First-principles data

According to PBEsol ΔSCF on r2SCAN geometries, H(i)–V(As) in zincblende AsGa [F-43m, #216] (charge +2, atom: As with 4 Ga at 2.40 to 2.50 Å, 4.0 Å from the defect) (remark: such values missed their lab check; one k-point can split like atoms by about 0.3 eV) has an As 3d core-level shift relative to the perfect crystal of 0.55 eV.